{"formula": "Sr2Si3", "sg": "Cmcm, No. 63", "xc": "PET-OMat-S (machine-learned potential)", "V/N [Å^3/atom]": 24.8}